{"compound": "the reaction CH3CH2OH* → CH2CH2OH* + H* on Ir(111) precovered with 1.9 (EtCp) per nm²", "system": "1.61 nm² cell", "method": "optB88-vdW//rev-vdW-DF2", "remark": "the same calculation in rev-vdW-DF2 missed its lab check on clean surfaces' barriers; it binds differently on the clean surface; the clean surface's cell may differ in width", "ΔE_TS relative to the clean surface (gas-phase reference for both) [eV]": 0.29}
{"compound": "amorphous indium zinc oxide with an atomic In:Zn ratio of 1:5", "system": "O atom (neighbours Zn at 1.97 Å (which has 4 O), Zn at 2.01 Å (5 O), Zn at 2.01 Å (4 O), In at 2.21 Å (5 O)), pristine structure from quench run 4", "method": "r²SCAN ΔSCF", "remark": "not checked against measurements; a learned potential made the glass", "O 1s core-level shift (CLS) from the mean O binding energy in the pristine film [eV]": -0.04}
{"compound": "single Hf adatom on clean GaN(10-10)", "method": "r²SCAN+rVV10", "remark": "this method missed its lab check on barriers; a lower site may have been missed; the adatom is metastable, as it's lower once it enters or rearranges the surface; it may sink or react before it hops; assumes that the spin changes freely along the path", "adatom migration barrier for hopping in the most favorable direction [eV]": 1.451}
{"compound": "elementary step AlH(CH3)2* ⟶ AlH(CH3)* + CH3* on Al3Ti(110) (Al termination) precovered with 3.6 N(CH3)2/nm²", "system": "simulation cell of 1.4 nm² in the surface plane", "method": "r²SCAN+rVV10//rev-vdW-DF2", "remark": "this method puts whole depositions too far uphill; the layer rearranges into a higher form than its reference, and a lower one may exist; an adsorbed state may be short-lived; it may split as it lands", "energy of reaction with all species adsorbed separately [eV]": -0.53}
{"compound": "bare β-Ga2O3(010)", "system": "Ga atom (in C2H6Ga; bonded to 2 C, and to 2 O of the surface) of reacted GaMe3 (split into C2H6Ga (on O) and CH3 (on Ga)), coverage 0.73 per nm²", "method": "PBEsol ΔSCF on r²SCAN+rVV10 geometries", "remark": "its lab check passed, but had no case like this; the surface is metastable, as it has a lower form; other products may be lower", "Ga 2p3/2 relative binding energy (substrate line set to zero) [eV]": -0.13}
{"compound": "gaseous MoO2(N(SiH3)2)(acac)", "system": "acac: acetylacetonate", "method": "ωB97X-D3(BJ)", "total dipole moment [D]": 6.60}
{"compound": "reactant complex of the gas-phase ligand exchange Ni(tmeda)Cl2 + SiH2I2 → Ni(tmeda)ClI + SiH2ClI", "system": "triplet; tmeda: tetramethylethylenediamine", "method": "ωB97X-V", "Si–Cl separation for the bond created by the reaction [Å]": 3.37, "MBO of the Si–Cl bond that forms in the reaction": 0.08}
{"compound": "normal spinel magnesium aluminate", "system": "K_Mg center, each chemical potential set to the energy per atom of the pure element", "method": "HSE06", "remark": "not checked against measurements", "defect formation energy at the valence band maximum (q = -1) [eV]": 9.41}
{"compound": "rhombohedral LaAlO3", "space_group": "R-3c", "system": "Mg on Al's site next to interstitial H, in its lowest form at each charge", "method": "r²SCAN", "remark": "rough, as the host's stress is far from linear; not checked against measurements", "pressure derivative of the (0/-2) level position above the valence-band maximum [meV/GPa]": 15, "pressure coefficient of the (0/-2) transition level relative to the conduction band, as depth below the CBM [meV/GPa]": -21}
{"compound": "gas-phase dissociation LaEt2(OH)⁺ (rearranged) → LaEt(OH) + C2H5⁺", "method": "ωB97M-V//ωB97X-D3(BJ)", "remark": "not checked against measurements", "E_diss at 0 K [eV]": 4.05}
{"compound": "amorphous mixed oxide of indium, gallium and zinc in the atomic proportions 2:1:3", "system": "O atom (bonded to 1 Ga and 3 Zn; 3.01 Å from the defect) at an O vacancy holding one H (charge +1; as H on metal; the missing O was bonded to 2 In, 1 Ga and 1 Zn; nearest metals Ga at 1.7 Å, In at 2.2 Å, In at 2.5 Å, Zn at 2.5 Å and Ga at 3.2 Å)", "method": "LAK on r²SCAN geometries", "remark": "such values missed their lab check; a learned potential made the glass", "oxygen-17 quadrupolar coupling C_Q [MHz]": -3.34}
{"compound": "gaseous P(NEt2)2(OH)", "system": "name: bis(diethylamino)(hydroxy)phosphine", "method": "ωB97X-D3(BJ)", "Hirshfeld charge q(P) [e]": 0.21, "least positive Hirshfeld charge on one diethylamido ligand [e]": -0.07, "most positive Hirshfeld charge on one diethylamido ligand [e]": -0.04, "Hirshfeld charge on the hydroxyl group [e]": -0.10}
{"compound": "β-Si3N4(0001) slab with 6.0 NH2 and 6.0 NH surface sites per nm²", "system": "reaction B-N-H* + SiH2Cl2 → B-N-SiH2Cl* + HCl (next cycle's ligand exchange; following N-H* + BCl3 → N-BCl2* + HCl and then N-BCl2* + NH3 → N-BCl(NH2)* + HCl and then N-BCl(NH2)* + NH3 → N-B(NH2)2* + HCl; the grafted B is bonded to one NH of the surface), periodic cell with a 1.50 nm² cross section", "method": "r²SCAN+rVV10", "product bond length r(Si–N) for the newly formed bond [Å]": 1.70}
{"compound": "ordered Hf0.5Zr0.5O2", "space_group": "Pc, no. 7", "system": "(Sr_Hf–V_O) defect complex, polar orthorhombic phase, Hf and Zr in alternate (001) planes, charge +1, spin 1/2, on the O site with 2 Hf and 1 Zr at a mean 2.11 Å, about C1 symmetry, nucleus: O with 2 Zr at 2.07 to 2.09 Å, 1 O at 2.20 Å, 1 Sr at 2.65 Å and 1 Hf at 2.83 Å, with the most spin", "method": "DD-PBE0 on HSE06 geometries", "remark": "this charge is never the stable one", "isotropic part of the ¹⁷O hyperfine tensor [MHz]": -47.7, "anisotropic ¹⁷O hyperfine coupling constant b (A∥ = a + 2b) [MHz]": -75.9, "electric quadrupole interaction constant eQV_zz/h of O-17 [MHz]": -8.14, "atomic spin population (Voronoi partitioning) [electrons]": 0.480}
{"compound": "hydroxylated α-Al2O3(0001) surface bearing 15.3 bridging OH per nm²", "system": "reaction O-H* + AlMe2Cl → O-AlMe2* + HCl (first ligand exchange), periodic cell with a 1.37 nm² cross section", "method": "r²SCAN+rVV10", "product bond length r(Al–O) for the newly formed bond [Å]": 1.80}
{"compound": "RuO3(OH) adsorbate on the Al/Ru-terminated RuAl(110) facet", "method": "rev-vdW-DF2", "Bader charge on the adsorbate (net) [e]": -3.61, "ΔΦ (after minus before adsorption) at one adsorbate per 1.01 nm² [eV]": 0.10, "highest harmonic vibrational frequency of the adsorbate [cm⁻¹]": 3575}
{"compound": "dicobalt hexacarbonyl tert-butylacetylene adsorbed on bare hexagonal La2O3(0001)", "system": "molecular adsorption, coverage 0.83 nm⁻²", "method": "r²SCAN+rVV10", "adsorption-induced deformation energy of the surface [eV]": 1.49, "adsorbate preparation energy [eV]": 1.96, "adsorbate-slab interaction energy, excluding deformation energies [eV]": -5.12, "non-local dispersion part of the adsorption energy [eV]": -0.92}
{"compound": "Si vacancy (V_Si) near the SiO2/4H-SiC(1-100) interface", "system": "4H-SiC side of interface 1, 1.0 Å deep, C_3O_1 site", "method": "HSE06", "remark": "one site in one model; one charge is only metastable; includes a wider rearrangement of the stack; its rebonding leaves an atom further out short of a bond; not converged with the cell's size; this method missed its lab check; includes rebonding", "Franck–Condon level for -3 → -2 above the valence band top of 4H-SiC [eV]": 2.17, "E(q = -2, geometry of q = -3) − E(q = -2, relaxed geometry) [eV]": 1.61, "ΔQ (-2/-3) [amu^½ Å]": 26.3}
{"compound": "(001) silicon with ZrO2 over an interlayer of SiO2", "system": "Si atom (bonded to 3 O at 1.62 to 1.67 Å and 1 Si at 2.51 Å; 1.4 Å from the defect's centre; 2.4 Å into the amorphous SiO2 from the Si/SiO2 interface at the channel's upper face) at an O vacancy (charge 0; 2.2 Å into the amorphous SiO2 from the Si/SiO2 interface at the channel's upper face) in a stack", "method": "r²SCAN ΔSCF on HSE06 geometries", "remark": "atoms' shifts narrowly missed their lab check; one small model of the interface; the frozen core made Si's shifts 12% too large in test molecules", "ΔE_B(Si 2p) relative to the same atom in the defect-free system [eV]": -0.73}
{"compound": "one Bi adatom at the triangular-microfaceted B step of the Pt(111) surface", "method": "transition-state theory on PBEsol", "remark": "the same calculation in r2SCAN+rVV10 missed its lab check on barriers", "step-down hop rate per path at 25 °C [s⁻¹]": 170, "step-down hop rate per path at 100 °C [s⁻¹]": 17000, "step-down hop rate per path at 250 °C [s⁻¹]": 3.2e+06, "step-down hop rate per path at 400 °C [s⁻¹]": 5.8e+07}
{"compound": "HF2⁻(aq) with NH4⁺(aq) cleaving the Si-Si bond of Si(OH)2-Si on an edge of a ten-atom silicon cluster capped with H modelling a (100) surface", "system": "3 more waters included explicitly, 1 mol dm⁻³ etchant with its components already associated, proceeds associatively", "method": "r²SCAN-D4/SMD//B3LYP-D4", "remark": "this method missed its lab check", "ΔG(separated reactants → product complex) at 25 °C [kJ mol⁻¹]": -79.4}
{"compound": "amorphous indium zinc oxide with an atomic In:Zn ratio of 1:1", "system": "O atom (bonded to 2 In and 2 Zn; 3.14 Å from the defect) at an O vacancy with one H 2.2 Å away (charge -1; as H on metal; the missing O was bonded to 2 In and 1 Zn; the metals nearest to the vacant site are Zn at 1.7 Å, In at 1.7 Å, In at 1.9 Å, Zn at 3.1 Å and Zn at 3.5 Å)", "method": "LAK on r²SCAN geometries", "remark": "such values missed their lab check; a learned potential made the glass; it may ionize in a larger cell; metals trap two of the electrons, and in HSE06 such forms are almost never as stable as charge +1", "oxygen-17 quadrupolar coupling C_Q [MHz]": -2.81}
{"compound": "adsorbed Fe cluster of size n = 4 on Ti(0001)", "system": "no reaction with the surface", "method": "PBEsol", "remark": "the same calculation in r2SCAN+rVV10 missed its lab check; includes a change of the slab's own moment; the program warned about an electronic state; the slab's magnetism may be an artefact; its magnetic state differs between methods", "energy difference between heaped or upright and flat-lying structures (former minus latter) [eV]": 1.94}
{"compound": "amorphous mixed oxide of indium, gallium and zinc in the atomic proportions 2:3:1", "system": "Ga atom (bonded to 5 O; 3.75 Å from the defect) at an O vacancy (charge 0; the missing O was bonded to 2 In, 1 Ga and 1 Zn; nearest metals Zn at 1.4 Å, In at 1.8 Å, In at 2.3 Å, Ga at 2.7 Å and Ga at 3.8 Å)", "method": "HSE06 on r²SCAN geometries", "remark": "such values missed their lab check; a learned potential made the glass", "C_Q(⁷¹Ga) [MHz]": -12.7}
{"compound": "dissociation of adsorbed AlCl3 into adsorbed AlCl2 and Cl on Al/Ni-terminated NiAl(110) at a preadsorbed Ni coverage of 22.4 nm⁻²", "system": "simulation cell of 0.94 nm² in the surface plane", "method": "RPBE//rev-vdW-DF2", "remark": "the surface itself rearranges; the program warned about an electronic state; the layer rearranges into a higher form than its reference, and a lower one may exist", "activation barrier relative to the adsorbed reactant [eV]": 0.70}
{"compound": "O-site Cl in amorphous In-Zn mixed oxide ([In]:[Zn] = 5:1)", "system": "averaged across sites, E_F at the CBM, relative to half the Cl2 and half the O2 energies", "method": "HSE06 (relaxed in HSE06)", "remark": "a learned potential made the glass; not checked against measurements; some sites trap no further electrons", "formation energy in charge state +1 [eV]": 0.76}
{"compound": "amorphous indium gallium oxide with an atomic In:Ga ratio of 3:1", "system": "O atom (bonded to 3 In; 3.79 Å from the defect) at an O vacancy (charge 0; the missing O was bonded to 4 In; nearest metals In at 1.8 Å, In at 2.0 Å, In at 2.4 Å, In at 2.6 Å and In at 3.3 Å)", "method": "HSE06 on r²SCAN geometries", "remark": "such values missed their lab check; a learned potential made the glass; it may ionize in a larger cell", "oxygen-17 quadrupolar coupling C_Q [MHz]": 4.81}
{"compound": "4H-silicon carbide", "space_group": "P63mc, no. 186", "system": "(Al_Si–O_C) defect complex, polytype 4H, defect charge +1, positions: Si (4-fold C coordination, 1.88-1.89 Å) and C (4-fold Si coordination, 1.88-1.90 Å)", "method": "r²SCAN", "remark": "such values missed their lab check", "average change in carbon 1s binding energy from its perfect-crystal value for 2 atoms 3.9 Å from the defect center (initial-state approximation) [eV]": 0.61, "average change in silicon 2p binding energy from its perfect-crystal value for 3 atoms 3.9 Å from the defect center (initial-state approximation) [eV]": 0.19}
{"compound": "vanadium nitride", "space_group": "P-6m2, no. 187", "system": "Li_i center", "method": "r²SCAN", "Li Bader charge [e]": 0.75, "Li magnetic moment [μB]": 0, "defect relaxation volume [Å³]": 6.3, "closest Li-N contact [Å]": 1.66, "closest Li-V contact [Å]": 2.13}
{"compound": "amorphous mixed oxide of indium, gallium and zinc in the atomic proportions 1:2:1", "system": "Zn atom (bonded to 5 O; to 4 O without the defect; 2.61 Å from the defect) at interstitial H (charge -1; as a hydroxyl; nearest metals In at 2.5 Å, Zn at 2.6 Å, In at 2.7 Å, In at 2.7 Å and Zn at 2.8 Å)", "method": "LAK on r²SCAN geometries", "remark": "such values missed their lab check; a learned potential made the glass; it may ionize in a larger cell; metals trap two of the electrons, and in HSE06 such forms are almost never as stable as charge +1; includes a lasting rearrangement of the glass; the sign means little, as η is near 1", "⁶⁷Zn quadrupolar coupling constant C_Q [MHz]": -15.7}
{"compound": "single hafnium adatom at an A-type step, with its square microfacet, on Al(111)", "method": "r²SCAN+rVV10", "remark": "this method missed its lab check on metal adatoms; the adatom is metastable, as it's lower once it enters or rearranges the surface", "E_ads at the step foot (vs. free atom, negative = bound) [eV]": -5.472}
{"compound": "rhenium", "space_group": "P63/mmc, no. 194", "system": "suspended 0.65 nm diameter [0001]-oriented nanowire, periodic cell of 10 atoms, current parallel to the wire, at 300 K", "method": "PBEsol + non-self-consistent spin-orbit coupling on rescaled r²SCAN geometries", "remark": "not checked against measurements", "ballistic Landauer conductance [G₀]": 6.09, "Sharvin conductance per unit cross section G_Sh/A [×10¹⁵ S/m²]": 1.44, "(G_bal/A)/(G_bal/A)_bulk": 1.45, "conductivity relative to bulk at the same constant relaxation time": 1.09}